Calculated properties

crystal & space group & case & method & result \\
\hline
InGaPSb & Pmm2 & -1.2% biaxial strain in the (100) plane & SevenNet-l3i5+D3(BJ) (machine-learned potential) & wavenumber of the lowest-lying optical phonon at the Brillouin zone centre (negative if imaginary) 72.00 cm^-1 \\
ScAlN2 & Pna21 & - & LDA & theoretical direct band gap 2.497 eV \\